We ran hybrid DFT (HSE06) on tetragonal ordered Hf0.5Ti0.5S2 in P-4m2 and found that its calculated minimum direct band gap is 1.167 eV.
We ran DFT-PBE on orthorhombic ordered CdSe0.5S0.25Te0.25 in Pmm2 (+3% uniaxial strain along [100]) and found that its strain energy is 3.283 meV/atom and its uniaxial stress (tension positive) is 1.234 GPa.
We ran WC on rhombohedral sodium rhodium oxide (NaRhO2) in R-3m and found that its average Fermi velocity is 1.519 10⁵ m/s.
We ran DFT (r2SCAN) on hexagonal diamond silicon in P63/mmc and found that its effective mass of electrons is 0.27 mₑ. As measured, Si (phase not stated) has an electron mass of 0.19 m_e (light electrons (smaller of two masses)).